Calculated properties

HfNbN2 (P-6m2); DFT (PBE); E_form: -1.36 eV/atom
Fe-Co-Pt compound Fe5Co3Pt2 (P4/mmm, tetragonal); DFT (PBEsol); E_form: -0.08 eV/atom